Calculated properties

Task: estimate the r²SCAN result for nitrogen substituting for oxygen (NO) (next to 2 Ta) in strontium tantalum niobium oxide (Sr2TaNb4O9) (P4/mmm) (substituted fraction x = 1/18).
Answer: unit-cell parameter a 4.145 angstrom, lattice constant c 12.06 angstrom, mean distance between the dopant and its 2 nearest neighbours 1.989 angstrom and relative variation of the volume per atom -0.003 %

Q: What does r²SCAN give for tantalum substituting for zinc (TaZn) in chalcopyrite ZnSnAs2 (doped with 25% tantalum)?
A: The unit-cell parameter a is 5.928 angstrom, the lattice constant c is 11.91 angstrom, the mean distance between the dopant and its 4 nearest neighbours is 2.474 angstrom and the relative variation of the volume per atom is 3.382 %.

Task: estimate the r²SCAN result for copper substituting for nickel (CuNi) in half-Heusler TiNiSb (substituted fraction x = 1/8).
Answer: unit-cell parameter a 5.926 angstrom, mean distance between the dopant and its 8 nearest neighbours 2.599 angstrom and relative variation of the volume per atom 0.769 %

Q: What does r²SCAN give for intermetallic Pd2CuIn4 (R-3m)?
A: The unit-cell parameter a is 4.269 angstrom and the lattice constant c is 27.49 angstrom.

Q: What does r²SCAN give for a two-dimensional structure of SnBiSbTe4?
A: The unit-cell parameter a is 4.387 angstrom, the unit-cell parameter b is 7.616 angstrom and the geometric thickness (center to center of the outermost atoms) is 11.18 angstrom.

Task: estimate the r²SCAN result for platinum substituting for ruthenium (PtRu) in intermetallic Sc4RuAg (P4/mmm) (substituted fraction x = 1/4).
Answer: unit-cell parameter a 3.245 angstrom, lattice constant c 11.93 angstrom, mean distance between the dopant and its 8 nearest neighbours 2.793 angstrom and relative variation of the volume per atom 0.394 %

Task: estimate the r²SCAN result for bismuth substituting for tin (BiSn) (site 1 of 2) in nickel tin antimonide (Ni15Sn4Sb) (P4/mmm) (doped with 12.5% bismuth).
Answer: unit-cell parameter a 3.699 angstrom, lattice constant c 18.47 angstrom, mean distance between the dopant and its 12 nearest neighbours 2.649 angstrom and relative variation of the volume per atom 0.811 %

Q: What does r²SCAN give for La substituting for Sc (site 2 of 5) in Mg3Sc12Zr (P4/mmm) (1 in 24)?
A: The unit-cell parameter a is 4.599 angstrom, the lattice constant c is 18.56 angstrom, the mean distance between the dopant and its 12 nearest neighbours is 3.281 angstrom and the relative variation of the volume per atom is 0.972 %.

Task: estimate the r²SCAN result for tantalum substituting for tungsten (TaW) in intermetallic MgWRh2 (P4/mmm) (substituted fraction x = 1/8).
Answer: unit-cell parameter a 2.895 angstrom, lattice constant c 7.091 angstrom, mean distance between the dopant and its 12 nearest neighbours 2.788 angstrom and relative variation of the volume per atom 0.708 %

Task: estimate the r²SCAN result for niobium substituting for tantalum (NbTa) in CaTaNO2 (I4/mcm) (substituted fraction x = 1/8).
Answer: unit-cell parameter a 5.460 angstrom, lattice constant c 8.149 angstrom, mean distance between the dopant and its 6 nearest neighbours 2.024 angstrom and relative variation of the volume per atom 0.056 %

Task: estimate the r²SCAN result for Nb2Pd9Zn (P4/mmm).
Answer: unit-cell parameter a 3.920 angstrom and lattice constant c 11.75 angstrom

Task: estimate the r²SCAN result for tin substituting for aluminum (SnAl) in In3AlPAs3 (Pm) (substituted fraction x = 1/4).
Answer: unit-cell parameter a 7.317 angstrom, unit-cell parameter b 4.262 angstrom, lattice constant c 7.320 angstrom, mean distance between the dopant and its 4 nearest neighbours 2.692 angstrom and relative variation of the volume per atom 2.273 %

Q: What does r²SCAN give for hafnium substituting for titanium (HfTi) (6-fold site) in titanium copper antimonide (Ti5CuSb2) (I4/mcm) (doped with 5% hafnium)?
A: The unit-cell parameter a is 10.42 angstrom, the lattice constant c is 5.162 angstrom, the mean distance between the dopant and its 6 nearest neighbours is 2.746 angstrom and the relative variation of the volume per atom is 1.114 %.

Q: What does r²SCAN give for intermetallic CsRbMg2Bi2 (P4mm)?
A: The unit-cell parameter a is 5.007 angstrom and the lattice constant c is 8.987 angstrom.

Q: What does r²SCAN give for intermetallic MgNi2Al (P4/mmm)?
A: The unit-cell parameter a is 2.873 angstrom, the lattice constant c is 6.169 angstrom, the ρ_calc is 5.498 g/cm3, the average nearest-neighbor distance ⟨d_NN⟩ is 2.504 angstrom and the smallest interatomic separation is 2.453 angstrom.

Task: estimate the r²SCAN result for tin substituting for lead (SnPb) in potassium lead oxide (K2Pb2O3) (I213) (substituted fraction x = 1/8).
Answer: unit-cell parameter a 8.441 angstrom, mean distance between the dopant and its 3 nearest neighbours 2.056 angstrom and relative variation of the volume per atom -0.319 %